DFT results

crystal  symmetry  case  method  remark  result
InGaZnO4 (amorphous, quench rate = 3 K/ps)  -  11 O atoms (those within 4 Å of the defect) at interstitial H (charge -1; as H on metal; nearest metals In at 1.8 Å, Ga at 2.7 Å, Zn at 2.9 Å, Ga at 2.9 Å and In at 2.9 Å)  r²SCAN  not checked against measurements; a learned potential made the glass; usually not the lowest form at this charge; includes a lasting rearrangement of the glass; without the cell's charged background, about 0.2 eV higher per unit of positive charge  mean initial-state chemical shift in O 1s binding energy with respect to the same sites in the defect-free host 0.02 eV
atomic O adsorbed on α-cristobalite SiO2(101) with 4.9 Si-H per nm²  -  adsorbate surface density 0.61 × 10¹⁸ m⁻²  r²SCAN+rVV10  not checked against measurements; at best metastable, as a reacted form is lower in r2SCAN+rVV10; a bond of the surface opens  binding energy to the surface (negative if bound) -1.26 eV; adsorption energy relative to ½ O2 1.57 eV
propane adsorbed on hydroxylated α-Al2O3(0001), with 15.3 bridging OH per nm²  -  not dissociated, surface concentration 0.73E14 cm-2  r²SCAN+rVV10  -  net Bader charge of the adsorbate 0.00 e; ΔE_vac on adsorption -0.01 eV
antipolar o-ZrO2 (100) film (Pbca, freestanding, 4 cation layers thick)  -  orientation given in the axes of a 10.1 × 5.3 × 5.1 Å cell, both faces clean  r²SCAN+rVV10  not checked against measurements  effective coordination number (ECN) in cation layer 1 from the surface, top and bottom averaged 5.4; effective coordination number (ECN) in cation layer 2 from the surface, top and bottom averaged 6.8
Si(111), with one H on each top Si atom  -  etch step (*Si)3Si• + CHF3(g) → (*Si)3SiF + CHF2(g) (the dangling bond taking F from CHF3), 1.15 nm² cell  HSE06-D3(BJ)//r²SCAN+rVV10 with a ωB97M-V cluster correction  r2SCAN+rVV10 missed its lab check on barriers; semilocal DFT tends to lower or remove radicals' barriers  energy barrier from the adsorbed reactants to the transition state 1.51 eV; barrier height relative to the separated reactants 1.38 eV; transition-state energy relative to the adsorbed products 1.82 eV; overall activation energy (maximum energy rise from any state to any later state, desorption included) 1.51 eV
aqueous cleavage of the Si-N bond of Si(NH2)2(OH)-NHSiH3 (a cluster model of silicon nitride) by water (helped by NH4⁺)  -  1 M etchant, 3 more waters treated explicitly, associative channel, distinct from the lowest-lying path found  LC-ωPBE-D3(BJ)/SMD//B3LYP-D4  this method missed its lab check; a structure keeps a stray imaginary mode; ωB97M-V's Si-N barriers are far below those from measured etch rates  Gibbs free energy barrier at 25 °C (largest rise from the reactants or any preceding minimum) 44.2 kJ/mol
4H-SiC  P63mc, no. 186  complex formed by interstitial H and antisite C on the Si sublattice, 4H polytype, charge 0, Cs symmetry, local vibrational mode: the 2nd highest of 5, a bend or wag of H across its bond to C  r²SCAN  -  harmonic isotopic shift Δν relative to ¹²C on ¹³C labeling of the defect's C atom -0.7 cm⁻¹; harmonic wavenumber shift on replacing ¹²C with ¹³C at a neighboring site 1.10 Å from the defect H atom -8.4 cm⁻¹
electron-induced fragmentation of gas-phase NBr into Br⁺, a neutral nitrogen atom and 2 outgoing electrons  -  -  B2GP-PLYP-D3(BJ)//ωB97X-D3(BJ)  not checked against measurements  0 K thermochemical threshold energy 13.71 eV
hydroxylated wurtzite ZnO(0001) with 5.6 bridging OH per nm², in which 1.8 OH per nm² have been swapped for F  -  reaction OH(surface) + 1/2 F2(g) → F(surface) + 1/2 O2(g) + 1/2 H2(g), surface area of 1.08 nm² per cell  rev-vdW-DF2//r²SCAN+rVV10  not checked against measurements; the polar slab has an unscreened field  integral reaction energy at this coverage, averaged from zero coverage -0.74 eV
monoclinic HfO2  P21/c  interstitial Cu, charge +3, atom: O with 1 Cu at 1.83 Å and 3 Hf at 2.18 to 2.24 Å, 1.8 Å from the defect  r²SCAN ΔSCF  such values missed their lab check; less sure, as charge may have moved towards the hole  O 1s BE shift referenced to the same crystallographic site in the pristine host 1.52 eV; O 1s binding energy minus its site-averaged value in the defect-free lattice 1.28 eV; core-hole screening component of the oxygen 1s XPS chemical shift vs. the same crystallographic site in the defect-free crystal -0.54 eV
unmodified tungsten (110)  -  ordered monolayer of the phosphonic acid C18H39O3P (R-PO(OH)2 → RPO3* + H2, R = octadecyl), coverage 3.54 molecules nm⁻², 1 per surface cell  BEEF-vdW on rev-vdW-DF2 geometries  this kind of calculation missed its lab check; such changes were mostly too negative  ΔWF upon coating -1.47 eV
AlN(10-10) with all Al on-top sites singly occupied by NH2 and all N on-top sites by H  -  band of the symmetric N-H stretch of weakly hydrogen-bonded NH2 bonded to Al (4 modes per cell) at the reacting site before the step N-H* + Hf(NMe2)4 → N-Hf(NMe2)3* + HNMe2, in-plane cell area of 0.9 nm²  GGA-PBEsol  -  ⟨d⟩ of the stretching bonds 1.029 Å
amorphous 3:1:1 indium-gallium-zinc oxide  -  Zn atom (bonded to 5 O; 3.75 Å from the defect) at an O vacancy holding one H (charge +1; as H on metal; the missing O was bonded to 2 In and 1 Zn; nearest metals In at 1.9 Å, In at 2.2 Å, Zn at 3.0 Å, Ga at 3.2 Å and In at 3.7 Å)  HSE06 on r²SCAN geometries  such values missed their lab check; a learned potential made the glass; includes a lasting rearrangement of the glass  ⁶⁷Zn C_Q -28.1 MHz
W in place of one Si atom in the top plane of the Si-terminated hexagonal MoSi2(10-11) surface  -  -  rev-vdW-DF2  -  h_W above the clean-surface top atomic plane -0.08 Å; off-centre displacement of the tungsten atom 0.21 Å; minimum W–Si interatomic distance 2.48 Å; minimum W–Mo interatomic distance 2.48 Å; Bader charge on W 0.16 e; maximum displacement of the host atoms 0.31 Å
amorphous 4:1:1 indium-gallium-zinc oxide  -  O atom (bonded to 2 In, 1 Ga and 1 Zn; 3.91 Å from the defect) at an O vacancy holding two H (charge +2; as one H on metal and a hydroxyl; the missing O was bonded to 3 In and 1 Zn; nearest metals Zn at 1.9 Å, In at 2.1 Å, In at 2.2 Å, In at 2.4 Å and In at 3.6 Å)  r²SCAN  not checked against measurements; a learned potential made the glass; without the cell's charged background, about 0.2 eV higher per unit of positive charge; with the core hole its sign may differ  O 1s XPS binding energy shift (initial-state approximation) referenced to the mean of all O sites in the defect-free film 0.75 eV; initial-state contribution to the O 1s binding energy shift, referenced to the same atom with no defect present 0.48 eV
2H-MoSe2 (P63/mmc) containing 2.0×10²¹ cm⁻³ substitutional Ta_Mo defects (12.5% of Mo sites)  -  layered bulk, neutral dopants in a periodic supercell, undoped r2SCAN+rVV10 lattice parameters, without SOC  HSE06 on r²SCAN+rVV10 geometries  not checked against measurements  total moment μ_tot per dopant 0.33 Bohr magnetons; magnetic moment of the tantalum atom 0.05 Bohr magnetons; spin magnetic moment on the atoms coordinating Ta 0.01 Bohr magnetons